First-principles data

formula; symmetry; system; theory; remark; E_vac − E_CBM [eV]; lab value
AlLu3O6(21-34) slab; R-3, no. 148; LuO-terminated, with LuO2 beneath, from the bulk band edges; hybrid DFT (HSE06); -; 0.20; -
O13P4Y2(1 0 0) slab; C222_1, no. 20; terminated by a half-occupied layer of O, with 2 O (out of PO2), a half-occupied layer of Y2P2O4, P (out of PO2), a half-occupied layer of O and O beneath, from the bulk band edges; hybrid DFT (HSE06); -; 1.82; -
Cu2Ga2Se3Te(0 0 1) slab; C2, no. 5; Se-terminated, with Ga beneath, from the bulk band edges; hybrid DFT (HSE06); -; 4.34; -
MgSe4Zn3(1 1 0) slab; I-42m, no. 121; Zn2Se2-terminated, with MgZnSe2 beneath, from the bulk band edges; DFT (r2SCAN); -; 4.06; -
Ca3In2P4; Pnnm; (010) surface, ending in Ca over P, from the bulk band edges; DFT (r2SCAN); -; 2.05; -
rubidium fluoroberyllate (Rb2BeF4); Pnma, no. 62; (1 0 0) surface plane, Rb-terminated, with F beneath, from the bulk band edges; DFT (r2SCAN); -; -1.11; -
cubic germanium(II) telluride(3 1 1) slab; -; terminated by a half-occupied layer of Te, with Ge beneath, from the bulk band edges; r2SCAN+rVV10; -; 4.31; GeTe (R3m): electron affinity = 4.2 eV (2e+20 carriers per cm³, from Al-Al2O3-GeTe junction, tunnelling)
Ba2MnS5Sc(0 1 0) slab; Cmc2_1, no. 36; S-terminated, with S and Mn beneath, from the bulk band edges; r2SCAN+rVV10; -; 5.03; -
Cd2GeP4; Pnma; (100) surface, ending in Cd2GeP2 over 2 P, from the bulk band edges; hybrid DFT (HSE06); -; 3.99; -
F6SnSr(1 1 0) slab; Fm-3m, no. 225; terminated by 2 F, with SrSnF2 beneath, from the bulk band edges; hybrid DFT (HSE06); -; 3.20; -
AlF6InMg(0001) slab; P312, no. 149; terminated by a half-occupied layer of In, with 3 F beneath, from the bulk band edges; DFT (r2SCAN); -; 2.03; -
Pr(HF)(BF4)2F; P21/m; (001) surface, ending in half a plane of F over F, from the bulk band edges; DFT (r2SCAN); 4f levels left out; 2.78; -
AlAsCdSe(11-20) slab; R3m, no. 160; AlAsCdSe-terminated, with AlAsCdSe beneath, from the bulk band edges; hybrid DFT (HSE06); -; 3.92; -
AlLa3S7Ti(10-11) slab; P6_3, no. 173; terminated by a half-occupied layer of S, with S beneath, from the bulk band edges; DFT (r2SCAN); -; 4.11; -
Ba4MgSi2N6; Fddd; (010) surface, ending in N over Ba4MgSi2N4, from the bulk band edges; hybrid DFT (HSE06); -; 0.58; -
Ag2HgS4Si(0 0 1) slab; I-42m, no. 121; terminated by a half-occupied layer of Ag, with 2 S beneath, from the bulk band edges; hybrid DFT (HSE06); -; 4.09; -